DFT results

Within r2SCAN+rVV10, an MFM capacitor at 0 V (ferroelectric: tetragonal P4mm KNbO3 (001), both electrodes: V (001)) (16 cation planes thick, ending in NbO2 below and KO above, bcc V strained to fit the film, abrupt single-domain model, polarized away from the top interface, reached by spontaneous reversal from the opposite polarity, planes counted from the interface that the polarization points away from) (remark: not checked against measurements; the electrode is strained by up to 5.8%) is found to have a layer-averaged cation Bader charge (cation layer 1) of 0.78 e, a layer-averaged cation Bader charge (cation layer 2) of 2.78 e, a layer-averaged cation Bader charge (cation layer 3) of 0.83 e, a layer-averaged cation Bader charge (cation layer 4) of 2.82 e, a layer-averaged cation Bader charge (cation layer 5) of 0.83 e and a layer-averaged cation Bader charge (cation layer 6) of 2.83 e. Within r2SCAN+rVV10, a zero-bias junction of w-Al0.67Sc0.33N(0001) with Ti-terminated TiN(111) on both sides (8 cation planes thick, ordered alloy with zigzag chains of the rarer cation, rock-salt TiN strained to fit the film, abrupt single-domain model, with Pt in place of the metal of the electrode's first plane at its top interface, polarized away from the top interface, planes counted from the interface that the polarization points away from) (remark: not checked against measurements; the electrode is strained by up to 5.6%; an electrode reconstructed) is found to have a layer-averaged cation Bader charge (cation layer 1) of 2.22 e, a layer-averaged cation Bader charge (cation layer 2) of 2.23 e, a layer-averaged cation Bader charge (cation layer 3) of 2.23 e, a layer-averaged cation Bader charge (cation layer 4) of 2.23 e, a layer-averaged cation Bader charge (cation layer 5) of 2.23 e and a layer-averaged cation Bader charge (cation layer 6) of 2.23 e. Within r2SCAN+rVV10, a shorted Hf0.5Zr0.5O2-based FeCAP (Pca21 phase, (111) orientation) with Pt(111) electrodes (6 cation planes thick, ordered alloy, fcc Pt strained to fit the film, abrupt single-domain model, polarization counted from cubic fluorite, with La in place of all the outermost cations and 1/2 O removed for each outermost cation at its top interface, polarized toward the top interface, planes counted from the interface that the polarization points away from) (remark: not checked against measurements; an electrode reconstructed) is found to have a layer-averaged cation Bader charge (cation layer 1) of 2.63 e, a layer-averaged cation Bader charge (cation layer 2) of 2.67 e, a layer-averaged cation Bader charge (cation layer 3) of 2.67 e, a layer-averaged cation Bader charge (cation layer 4) of 2.67 e, a layer-averaged cation Bader charge (cation layer 5) of 2.67 e and a layer-averaged cation Bader charge (cation layer 6) of 1.99 e. Within r2SCAN+rVV10, a shorted capacitor of wurtzite Ga0.67Sc0.33N (0001) between Al-ended IrAl(001) electrodes (8 cation planes thick, ordered alloy with zigzag chains of the rarer cation, CsCl-type IrAl strained to fit the film, abrupt single-domain model, planes counted from the interface that the polarization points away from) (remark: not checked against measurements) is found to have a layer-averaged cation Bader charge (cation layer 1) of 1.67 e, a layer-averaged cation Bader charge (cation layer 2) of 1.69 e, a layer-averaged cation Bader charge (cation layer 3) of 1.69 e, a layer-averaged cation Bader charge (cation layer 4) of 1.70 e, a layer-averaged cation Bader charge (cation layer 5) of 1.70 e and a layer-averaged cation Bader charge (cation layer 6) of 1.69 e. a wurtzite-phase Zn0.67Mg0.33O (0001) layer between two grounded B-terminated ZrB2 (0001) contacts (N = 8 cation planes, zigzag-chain ordering of the minority cation, ZrB2 (AlB2 type) strained to the film, sharp interfaces, monodomain, planes counted along P) was studied in r2SCAN+rVV10 (remark: not checked against measurements), where its layer-averaged cation Bader charge (cation layer 1) equals 1.41 e, its layer-averaged cation Bader charge (cation layer 2) equals 1.40 e, its layer-averaged cation Bader charge (cation layer 3) equals 1.40 e, its layer-averaged cation Bader charge (cation layer 4) equals 1.40 e, its layer-averaged cation Bader charge (cation layer 5) equals 1.40 e and its layer-averaged cation Bader charge (cation layer 6) equals 1.40 e. Within r2SCAN+rVV10, an MFM capacitor at 0 V (ferroelectric: tetragonal P4mm KNbO3 (001), both electrodes: Rh (001)) (slab of 16 cation planes, NbO2 and KO terminating the bottom and top, fcc Rh strained to fit the film, sharp single-domain model, upward P after spontaneous reversal of the starting downward P, planes indexed from the interface with negative polarization bound charge) (remark: not checked against measurements) is found to have a layer-averaged cation Bader charge (cation layer 1) of 2.57 e, a layer-averaged cation Bader charge (cation layer 2) of 0.83 e, a layer-averaged cation Bader charge (cation layer 3) of 2.84 e, a layer-averaged cation Bader charge (cation layer 4) of 0.83 e, a layer-averaged cation Bader charge (cation layer 5) of 2.85 e and a layer-averaged cation Bader charge (cation layer 6) of 0.83 e. Within r2SCAN+rVV10, a shorted FeCAP made of (001)-oriented Pca21 Hf0.5Zr0.5O2 and Mo(110) electrodes (film of 8 cation layers, cation-ordered alloy, lattice-matched bcc Mo, sharp interfaces and a single domain, cubic fluorite as the P = 0 reference, upward polarization, one extra H atom between bottom-counted cation planes 5 and 6, areal density (1/79) Å⁻², no net charge in the cell, plane numbering starting at the interface P points away from) (remark: not checked against measurements) is found to have a layer-averaged cation Bader charge (cation layer 1) of 2.43 e, a layer-averaged cation Bader charge (cation layer 2) of 2.67 e, a layer-averaged cation Bader charge (cation layer 3) of 2.67 e, a layer-averaged cation Bader charge (cation layer 4) of 2.67 e, a layer-averaged cation Bader charge (cation layer 5) of 2.67 e and a layer-averaged cation Bader charge (cation layer 6) of 2.67 e. a shorted capacitor of wurtzite Al0.67Sc0.33N (0001) on Mo(110) and under Ru(0001) (8 cation planes thick, ordered alloy with zigzag chains of the rarer cation, bcc Mo and hcp Ru strained to fit the film, abrupt single-domain model, polarized toward the top interface, planes counted from the interface that the polarization points away from) was studied in r2SCAN+rVV10 (remark: not checked against measurements), where its layer-averaged cation Bader charge (cation layer 1) equals 2.18 e, its layer-averaged cation Bader charge (cation layer 2) equals 2.23 e, its layer-averaged cation Bader charge (cation layer 3) equals 2.23 e, its layer-averaged cation Bader charge (cation layer 4) equals 2.22 e, its layer-averaged cation Bader charge (cation layer 5) equals 2.23 e and its layer-averaged cation Bader charge (cation layer 6) equals 2.23 e. a shorted MIM capacitor with a monoclinic (P21/c) HfO2(001) dielectric and Rh(110) electrodes (8 cation planes thick, clamped to the polar phase's lattice, twofold axis a along the polar phase's long axis, fcc Rh strained to fit the film, abrupt single-domain model, planes counted from an interface, mean of both sides) was studied in r2SCAN+rVV10 (remark: not checked against measurements), where its layer-averaged cation Bader charge (cation layer 1) equals 2.50 e, its layer-averaged cation Bader charge (cation layer 2) equals 2.64 e, its layer-averaged cation Bader charge (cation layer 3) equals 2.64 e and its layer-averaged cation Bader charge (cation layer 4) equals 2.64 e. Within r2SCAN+rVV10, a shorted capacitor of polar (Pca21) Hf0.5Zr0.5O2 (111) between Ru(0001) electrodes (6 cation planes thick, ordered alloy, hcp Ru strained to fit the film, single domain, polarization counted from cubic fluorite, with Ga in place of all the outermost cations and 1/2 O removed for each outermost cation at its top interface, polarized toward the top interface, planes counted from the interface that the polarization points away from) (remark: not checked against measurements; an interface reacted) is found to have a layer-averaged cation Bader charge (cation layer 1) of 2.58 e, a layer-averaged cation Bader charge (cation layer 2) of 2.67 e, a layer-averaged cation Bader charge (cation layer 3) of 2.68 e, a layer-averaged cation Bader charge (cation layer 4) of 2.68 e, a layer-averaged cation Bader charge (cation layer 5) of 2.67 e and a layer-averaged cation Bader charge (cation layer 6) of 1.51 e. a shorted FeCAP made of (001)-oriented Pca21 ZrO2 and W(110) electrodes (8 cation planes thick, bcc W strained to fit the film, abrupt single-domain model, polarization counted from cubic fluorite, polarized from bottom to top, with one O moved from the film's outermost layer into the electrode at the bottom interface, one per 80 Å², neutral cell, planes counted from the interface that the polarization points away from) was studied in r2SCAN+rVV10 (remark: not checked against measurements), where its layer-averaged cation Bader charge (cation layer 1) equals 2.43 e, its layer-averaged cation Bader charge (cation layer 2) equals 2.68 e, its layer-averaged cation Bader charge (cation layer 3) equals 2.68 e, its layer-averaged cation Bader charge (cation layer 4) equals 2.68 e, its layer-averaged cation Bader charge (cation layer 5) equals 2.68 e and its layer-averaged cation Bader charge (cation layer 6) equals 2.68 e. a wurtzite AlN(0001) film sandwiched between two Al(111) electrodes under short-circuit boundary conditions (12 cation layers thick, fcc Al strained to match the film, abrupt interfaces, single domain, layers numbered along the polarization direction) was studied in r2SCAN+rVV10 (remark: not checked against measurements; an electrode reconstructed), where its layer-averaged cation Bader charge (cation layer 1) equals 2.40 e, its layer-averaged cation Bader charge (cation layer 2) equals 2.40 e, its layer-averaged cation Bader charge (cation layer 3) equals 2.40 e, its layer-averaged cation Bader charge (cation layer 4) equals 2.40 e, its layer-averaged cation Bader charge (cation layer 5) equals 2.40 e and its layer-averaged cation Bader charge (cation layer 6) equals 2.40 e. Within r2SCAN+rVV10, a shorted FeCAP made of (111)-oriented Pca21 HfO2 and Ru(0001) electrodes (6 cation planes thick, hcp Ru strained to fit the film, abrupt single-domain model, polarization counted from cubic fluorite, with 1 O removed for each outermost cation at its top interface, polarized toward the top interface, planes counted from the interface that the polarization points away from) (remark: not checked against measurements) is found to have a layer-averaged cation Bader charge (cation layer 1) of 2.56 e, a layer-averaged cation Bader charge (cation layer 2) of 2.66 e, a layer-averaged cation Bader charge (cation layer 3) of 2.66 e, a layer-averaged cation Bader charge (cation layer 4) of 2.66 e, a layer-averaged cation Bader charge (cation layer 5) of 2.65 e and a layer-averaged cation Bader charge (cation layer 6) of 2.01 e.